First-principles data

## BiMgBeO2(AsO4) (space group P21/c)
HSE06 results
theoretical smallest valence-to-conduction band separation at the same k-point: 4.78 eV
volumetric mass density: 5.92 g cm⁻³
signed distance to the hull of all other phases (positive above): 64 meV/atom